DFT-r2SCAN gives the (10-10) hexagonal Sc6RuGa2 surface (space group #189) (19.8 Å slab) a surface energy of 1.35 J m-2.

DFT-r2SCAN predicts that the (001) surface of LaBiO4 (space group C2/c) (8.3 Å film) has a surface energy of 1.04 J m-2.

DFT-HSE06 predicts that the (100) surface of YFeF6 (space group C2/m) (13.1 Å film) (remark: doubtful: it includes the strain energy of another functional's geometry) has a surface energy of 0.95 J m-2.

DFT-PBEsol predicts that the (100) surface of CdZn4S5 (space group Imm2) (5.8 Å film) has a surface energy of 0.53 J m-2.

DFT-r2SCAN predicts that the (110) monoclinic TaPt3Ni surface (space group #15) (8.5 Å slab) has a surface energy of 2.36 J m-2.

mBEEF gives the (11-20) hexagonal ScNbN2 surface (space group #194) (7.6 Å slab) (remark: doubtful: it includes the strain energy of another functional's geometry) a surface energy of 2.88 J m-2.

DFT-r2SCAN predicts that the (100) tetragonal Y2Sb surface (space group #129) (4.4 Å slab) has a surface energy of 0.99 J m-2.

SOGGA predicts that the (001) orthorhombic YbNiGa surface (space group #62) (3.7 Å slab) (remark: doubtful: it includes the strain energy of another functional's geometry) has a surface energy of 1.25 J m-2.